Computed values

Within DFT (r2SCAN), Re (P6_3/mmc) (pure shear stress on the (0001) plane in the [2-1-10] direction) (remark: in r2SCAN the structure is unstable, or nearly so, even before it's strained) is found to have an elastic strain energy per atom at a shear strain of 14% of 135.4 meV per atom and an elastic strain energy per atom at a shear strain of 17.5% of 189.7 meV per atom. An ordered alloy with Be on 1 of 16 Ru sites in Ru (P63/mmc) (neutral Ru15Be cell of symmetry P-6m2, in tension along [0001], other stresses relaxed) was studied in DFT (r2SCAN) (remark: run without spin, though a magnetic state lies lower at the highest stress), where its E_strain at tensile strain ε = 1% equals 2.0 meV per atom, its E_strain at tensile strain ε = 2.5% equals 12.3 meV per atom, its E_strain at tensile strain ε = 5% equals 46.9 meV per atom, its E_strain at tensile strain ε = 7.5% equals 99.3 meV per atom, its E_strain at tensile strain ε = 10% equals 162.8 meV per atom and its E_strain at tensile strain ε = 12.5% equals 229.1 meV per atom. Within DFT (r2SCAN), CdSe (P6_3mc) (B4 structure, tensile axis ∥ [0001], uniaxial stress state) is found to have an E_strain at tensile strain ε = 1% of 0.5 meV per atom, an E_strain at tensile strain ε = 2.5% of 3.3 meV per atom, an E_strain at tensile strain ε = 5% of 13.4 meV per atom, an E_strain at tensile strain ε = 7.5% of 30.3 meV per atom, an E_strain at tensile strain ε = 10% of 53.7 meV per atom and an E_strain at tensile strain ε = 12.5% of 83.0 meV per atom. RhAl (Pm-3m) (in tension along [111], other stresses relaxed) was studied in DFT (r2SCAN), where its E_strain at tensile strain ε = 1% equals 1.2 meV per atom, its E_strain at tensile strain ε = 2.5% equals 7.3 meV per atom, its E_strain at tensile strain ε = 5% equals 26.5 meV per atom, its E_strain at tensile strain ε = 7.5% equals 54.4 meV per atom, its E_strain at tensile strain ε = 10% equals 88.5 meV per atom and its E_strain at tensile strain ε = 12.5% equals 127.0 meV per atom. CuPd (Pm-3m) (in shear on (110) along [1-11], other stresses relaxed) was studied in DFT (r2SCAN) (remark: past the first instability in r2SCAN), where its elastic strain energy per atom at a shear strain of 7% equals 4.6 meV per atom, its elastic strain energy per atom at a shear strain of 7.9% equals 5.6 meV per atom, its elastic strain energy per atom at a shear strain of 8.8% equals 6.6 meV per atom, its elastic strain energy per atom at a shear strain of 10.5% equals 8.5 meV per atom, its elastic strain energy per atom at a shear strain of 11.4% equals 9.5 meV per atom and its elastic strain energy per atom at a shear strain of 11.8% equals 9.9 meV per atom. Within DFT (r2SCAN), BAs (F-43m) (pure shear stress on the (001) plane in the [100] direction) is found to have an elastic strain energy per atom at a shear strain of 1.4% of 1.3 meV per atom, an elastic strain energy per atom at a shear strain of 3.5% of 8.2 meV per atom, an elastic strain energy per atom at a shear strain of 7% of 32.6 meV per atom, an elastic strain energy per atom at a shear strain of 10.5% of 72.6 meV per atom, an elastic strain energy per atom at a shear strain of 14% of 127.3 meV per atom and an elastic strain energy per atom at a shear strain of 17.5% of 194.6 meV per atom. CoSn (P6/mmm) (CoSn-type structure, in shear on (0001) along [-12-10], other stresses relaxed) was studied in DFT (r2SCAN) (remark: run without spin, though a magnetic state lies lower at the highest stress), where its elastic strain energy per atom at a shear strain of 1.4% equals 0.8 meV per atom, its elastic strain energy per atom at a shear strain of 3.5% equals 5.1 meV per atom, its elastic strain energy per atom at a shear strain of 7% equals 20.0 meV per atom, its elastic strain energy per atom at a shear strain of 10.5% equals 44.2 meV per atom, its elastic strain energy per atom at a shear strain of 14% equals 76.3 meV per atom and its elastic strain energy per atom at a shear strain of 17.5% equals 114.6 meV per atom. HfC (Fm-3m) ([110] tensile deformation with full transverse and shear relaxation) was studied in DFT (r2SCAN) (remark: past the first instability in r2SCAN), where its E_strain at tensile strain ε = 17.5% equals 405.7 meV per atom, its E_strain at tensile strain ε = 20% equals 505.4 meV per atom, its E_strain at tensile strain ε = 22.5% equals 609.7 meV per atom, its E_strain at tensile strain ε = 25% equals 717.1 meV per atom, its E_strain at tensile strain ε = 27.5% equals 825.9 meV per atom and its E_strain at tensile strain ε = 30% equals 934.6 meV per atom.